Crystal; Symmetry; Case; Functional; Remark; Result
HfF2(NH3)⁺ + F + 2e⁻ channel in electron ionization of gaseous HfF3(NH3); -; -; CCSD(T)//ωB97X-D3(BJ); not checked against measurements; thermochemical onset at 0 K 12.70 eV
AlCl3 adsorbed on Ge(111), with one H on each top Ge atom; -; coverage 0.80 per nm², intact; HSE06-D3//r2SCAN+rVV10; not checked against measurements; adsorption energy referenced to half a gas-phase Al2Cl6 molecule -0.21 eV
Hf0.5Zr0.5O2 (polar orthorhombic, No. 29) doped with Ga and Ta on 12.5% and 12.5% of the cation sites respectively; -; 0 GPa, Hf12Zr12Ga4Ta4O64 quasirandom supercell, single configuration, single domain, 1-axis on the long axis, 3-axis on the polarization vector as defined from cubic fluorite; DFT (r2SCAN); "not checked against measurements; the polar phase is strongly distorted; functionals disagree widely"; piezoelectric coefficient e33 -3.16 C/m²
clean m-ZrO2 (-111) surface; -; etch step CH2F2(g) → CH2F (on 1 O) + F (on 1 Zr) (CH2F2 breaking its C-F bond), 1.33 nm² supercell; RPBE//r2SCAN+rVV10; not checked against measurements; "Ea (from the adsorbed state) 1.40 eV; relative TS energy (separated reactants = 0) 1.46 eV; reverse barrier 2.74 eV; overall barrier height (largest energy of any state relative to any preceding state) 1.46 eV"
α-quartz SiO2; P3221; C–Ga defect pair (CO–GaSi), charge state -1, C1 symmetry; HSE06 at r2SCAN's lattice; -; carbon–silicon bond distance in the defect center 1.774 Å
reaction Co(acac)* + H* → Co* + Hacac* on Al/Co-terminated CoAl(110); -; Hacac: acetylacetone (enol), acac: acetylacetonate; optB88-vdW//rev-vdW-DF2; "this method puts whole depositions too far uphill; the program warned about an electronic state"; reaction energy with each species adsorbed separately 1.07 eV
vacant O site in amorphous In–Ga–Zn oxide (In:Ga:Zn = 5:1:6); -; 162-atom supercell, sample 2; HISS; "a learned potential made the glass; not checked against measurements; corrected for the glass's own relaxation"; energy separation EC − ET for the +2/0 transition between the lowest-energy sites of the two charge states -0.10 eV
Si(001)-(2×1):H; -; "reaction GeH4(g) + H* → GeH3* + H2(g) (exchange with a surface group; the molecule's Ge atom gives one of its own H atoms to the leaving group, and takes the surface's) at a surface Si atom, surface cell area 2.36 nm²"; r2SCAN+rVV10; not checked against measurements; "Ea from the adsorbed state 2.08 eV; saddle-point energy relative to the separated reactants 1.89 eV; reverse barrier from the adsorbed products 2.21 eV; overall reaction barrier, maximum energy rise from any state to a subsequent state, including product desorption 2.08 eV"
pair of neutral He and Ca atoms in vacuum; -; lowest state found, E(AB) − E(A) − E(B); scalar-relativistic r2SCAN; not checked against measurements; "V(r = 0.05 Å) 8186.0 eV; V(r = 0.07 Å) 5227.6 eV; V(r = 0.1 Å) 3120.0 eV; V(r = 0.125 Å) 2209.2 eV; V(r = 0.15 Å) 1648.7 eV; V(r = 0.2 Å) 1018.6 eV"
amorphous indium-zinc oxide (1:1 In:Zn); -; O atom (bonded to 3 In and 1 Zn at 2.01 to 2.38 Å), defect-free, melt-quenched sample 2; DFT (r2SCAN); "such values missed their lab check; a learned potential made the glass"; "oxygen-17 quadrupolar coupling C_Q -3.93 MHz; EFG tensor asymmetry 0.60"
MgO; Fm-3m; Bi on Mg's site, charge +1, no free-carrier scattering, 1e20 defects/cm³; HSE06 (partly with r2SCAN force constants) + T-matrix and Boltzmann transport; "the same calculation in r2SCAN missed its lab check on dopants that give free carriers; the defect's scattering is probably a little low"; "defect contribution to the mean phonon scattering rate at 2 THz 10 ns⁻¹; defect contribution to the mean phonon scattering rate at 3 THz 320 ns⁻¹; defect contribution to the mean phonon scattering rate at 4 THz 240 ns⁻¹; defect contribution to the mean phonon scattering rate at 6 THz 100 ns⁻¹; defect contribution to the mean phonon scattering rate at 8 THz 160 ns⁻¹; defect contribution to the mean phonon scattering rate at 12 THz 220 ns⁻¹"
amorphous In-Ga-Zn oxide (In:Ga:Zn = 5:1:3); -; "In atom (bonded to 6 O; to 5 O without the defect; 2.72 Å from the defect) at interstitial H (charge -1; as a hydroxyl; nearest metals Zn at 2.4 Å, Zn at 2.4 Å, In at 2.7 Å, In at 2.7 Å and Ga at 2.7 Å)"; HSE06 on r2SCAN geometries; "such values missed their lab check, which had only other elements; a learned potential made the glass; it may ionize in a larger cell; metals trap two of the electrons, and in HSE06 such forms are almost never as stable as charge +1; the sign means little, as η is near 1"; ¹¹⁵In quadrupolar coupling constant C_Q 205 MHz
anatase-type TiO2 with a clean exposed (101) plane; -; ordered monolayer of the carboxylic acid C13H10O2 (R-COOH → RCOO* + H*, R = biphenyl-4-yl, H* on a surface anion), 2.58 molecules/nm², 1 per cell; optB88-vdW on rev-vdW-DF2 geometries; "this kind of calculation missed its lab check; such changes were mostly too negative"; ΔΦ (vacuum level shift, no band bending) -1.35 eV
pristine Mo(110); -; "reaction [C4H9S]* + MoOCl4 → Cl* + [C4H9S]MoOCl3* at a full inhibitor layer of butanethiol (bound by BuSH → C4H9S* + ½ H2; 5.9 per nm²), 1.54 nm² surface unit cell"; r2SCAN+rVV10; "not checked against measurements; the top may be a constrained point on the way into the layer"; ETS − E(separated reactants) -0.02 eV
La-doped wurtzite GaN with La on 8.33% of cation sites; -; film orientation (0001), +1% biaxial strain, single quasi-random Ga44La4N48 supercell, mono-domain; r2SCAN+rVV10; not checked against measurements; "piezoelectric coefficient e33 1.04 C/m²; piezoelectric coefficient e31 -0.39 C/m²; piezoelectric coefficient e15 -0.32 C/m²; effective e31 of a clamped film -0.71 C/m²"
NH2/NH3-terminated AlN(0001), with NH2 on 3/4 and NH3 on 1/4 of the topmost Al atoms; -; reaction N-H* + MoOCl4 → N-MoCl4(OH)*, 1.00 nm² supercell, gas pressure 10 Pa; transition-state theory on r2SCAN+rVV10; "this method missed its lab check on sticking probabilities; an electron probably moves on adsorption; other bonds change too; the adsorbed molecule is an ion; the polar slab has an unscreened field; the product can fall back, so it assumes a further step that takes 1 s; with estimated vibrations"; "log10(r_net / s⁻¹) per site at 150 °C, competing reactions neglected -5.2; log10(r_net / s⁻¹) per site at 250 °C, competing reactions neglected -6.8; log10(r_net / s⁻¹) per site at 350 °C, competing reactions neglected -8.0; log10(r_net / s⁻¹) per site at 450 °C, competing reactions neglected -8.8"
3-layer GaSe slab with the stacking sequence AbbA BccB CaaC; -; bottom-up stacking notation, uppercase anions; rev-vdW-DF2; not checked against measurements; "interplanar spacing across the van der Waals gap between layers 1 and 2 from the bottom 3.217 Å; interplanar spacing across the van der Waals gap between layers 2 and 3 from the bottom 3.217 Å"
gaseous TeCl2; -; name: tellurium dichloride; ωB97M-V//ωB97X-D3(BJ); -; adiabatic EA 2.68 eV
fluorite-type AuIn2; -; structure optimized with r2SCAN; HSE06 + Boltzmann transport with a constant mean free path; not checked against measurements; "three-axis average of the transverse orbital MR at a field-mean free path product of 100 T nm 1.1 %; three-axis average of the transverse orbital MR at a field-mean free path product of 1000 T nm 31 %; relative resistivity change from orbital motion in a longitudinal magnetic field, averaged over three axes at Bℓ = 100 T nm 0.71 %; relative resistivity change from orbital motion in a longitudinal magnetic field, averaged over three axes at Bℓ = 1000 T nm 18 %"
the reaction Al(N(CH3)2)Cl2* → AlCl2* + N(CH3)2* on Al/Ni-terminated NiAl(110); -; -; optB88-vdW//rev-vdW-DF2; the same calculation in rev-vdW-DF2 missed its lab check; "activation energy (Ea) relative to the adsorbed reactant state 0.97 eV; TS energy vs. gas-phase reactant -1.29 eV"
reaction Cu(hfac)2* → Cu(hfac)* + hfac* on Al-terminated θ-CuAl2(001) precovered with 1.1 hfac per nm²; -; 1.83 nm² cell, hfac: hexafluoroacetylacetonate; harmonic transition-state theory on RPBE//rev-vdW-DF2; "the surface itself rearranges; the layer rearranges into a higher form than its reference, and a lower one may exist; only an estimate, as no saddle converged; may be too fast, as any rise to the separated fragments isn't counted"; "log10(kf/s⁻¹) at 200 °C 11.1; log10(kf/s⁻¹) at 300 °C 11.3; log10(kf/s⁻¹) at 400 °C 11.4"
bare Cu(111); -; ordered monolayer of the alkyne C6H10 (R-C≡CH → RCC* + ½ H2, R = butyl), 4.55 molecules per nm², 1 per cell; rev-vdW-DF2; "this kind of calculation missed its lab check; such changes were mostly too negative"; ΔΦ -2.03 eV
thermal ALD of Al3Sc on Al/Sc-terminated Al3Sc(111) from Sc(MeCp)3, then AlH(CH3)2; -; doses: 10 Pa for 2 s then 100 Pa for 10 s, with 5 s purges; a mean-field microkinetic model on RPBE//rev-vdW-DF2 (worse than guessing on published processes); "this model missed its lab check; growth from the precursor alone may be false; the precursor already loosens a ligand as it lands; the model has no sink for the precursor's carbon, so any that stays limits growth; the cycles deposit an excess of the co-reactant's metal, with solid C favoured; the co-reactant alone keeps depositing its own metal"; "net Al atom uptake per ALD cycle at 200 °C 11 atoms/nm²; net Sc atom uptake per ALD cycle at 200 °C 0.00 atoms/nm²; net Al atom uptake per ALD cycle at 300 °C 1000 atoms/nm²; net Sc atom uptake per ALD cycle at 300 °C 0.00 atoms/nm²; net Al atom uptake per ALD cycle at 400 °C 3600 atoms/nm²; net Sc atom uptake per ALD cycle at 400 °C 0.00 atoms/nm²"
the second transition state in the aqueous cleavage of the Si-H bond of Si(GeH3)2(OH)-H (a cluster model of SiGe) by HF2⁻; -; "3 further explicit waters, etchant at 1 mol/L, associative path; at this point: Si-H breaks and 2 H transfers"; ωB97M-V/SMD//B3LYP-D4; -; "Wiberg bond index of the Si–H bond to the leaving group 0.35; central Si atomic charge (IAO) 1.09 e; IAO partial charge of the leaving hydrogen atom -0.32 e"
6-atom Mo cluster on a single sheet of h-BN; -; unreacted with the surface; r2SCAN+rVV10; this method missed its lab check; energy of the heaped or upright form less the flat-lying form -2.60 eV
unsupported 6-cation-layer (001) slab cleaved from ferroelectric o-Hf0.5Zr0.5O2 (Pca21); -; polar axis c, Hf and Zr in alternate planes, 1×2 cell, with 2 × (OH⁻ added on the positive face and H⁺ added on the negative face), doped with 1 La for Hf and 1 interstitial H per 53 Å² cell, dopants in the outermost cation layer at the polarization's positive face; one-shot HSE06 on r2SCAN+rVV10 orbitals and geometries; "the same calculation in r2SCAN+rVV10 missed its lab check; includes a lasting rearrangement of the host with the dopants in the middle"; segregation energy E_seg relative to the centre of the film (negative if favourable) -1.897 eV per La
isolated Cu adatom on Ru(0001) with 25% Co in the top layer; -; -; DFT (PBEsol); the added element's arrangement is assumed; "minimum adatom–Co distance in the ground-state adsorption geometry 2.35 Å; height above the topmost atom of the clean surface at the most stable adsorption site 1.81 Å; q_Bader at the most stable adsorption site 0.04 e; absolute value of the Hirshfeld-projected spin moment on the adatom, most stable site 0.01 μB"
gaseous Co(CO)⁺; -; triplet, cation of: carbonylcobalt; ωB97X-D3(BJ); -; zero-point vibrational energy 0.204 eV
wurtzite AlN with Zn on 8.33% of the cation sites and Si on 8.33% of the cation sites; -; (0001) film at +1% biaxial strain, one quasi-random Al40Zn4Si4N48 cell; r2SCAN+rVV10; -; "average effective coordination number of N 3.8; mean bond length around N 1.887 Å"
a-InGaZnO4 (cooling rate 270 K/ps); -; "O atom (bonded to 2 In and 1 Zn; 2.77 Å from the defect) at an O vacancy holding one H (charge +1; as H on metal; the missing O was bonded to 2 In and 1 Ga; nearest metals Ga at 1.9 Å, In at 2.3 Å, In at 2.6 Å, Zn at 2.8 Å and In at 3.1 Å)"; DFT (r2SCAN); "not checked against measurements; a learned potential made the glass; without the cell's charged background, about 0.2 eV higher per unit of positive charge; with the core hole its sign may differ"; "initial-state chemical shift of the O 1s binding energy from its mean in the defect-free film 0.32 eV; initial-state O 1s core-level binding energy shift relative to the same atom in the defect-free structure 0.34 eV"
the reaction SiH3SiH2SiH2* → SiH3SiH2* + SiH2* on Si-terminated IrSi(011) (axes b < a < c); -; -; harmonic transition-state theory on optB88-vdW//rev-vdW-DF2; "the same calculation in rev-vdW-DF2 missed its lab check on barriers; an adsorbate has partly split; a lower path, on which other bonds change too, may exist"; "log10(kf/s⁻¹) at 200 °C 6.5; log10(kf/s⁻¹) at 300 °C 7.7; log10(kf/s⁻¹) at 400 °C 8.6; log₁₀(k_−1/s⁻¹), reverse step, per site with θ = 1 for each reacting adsorbate, T = 300 °C -0.7"
gaseous MoS⁻; -; sextet, anion of: molybdenum monosulfide; ωB97M-V//ωB97X-D3(BJ); the quartet is spin-contaminated, so the true gap may differ much; electronic energy of the quartet relative to the sextet 0.32 eV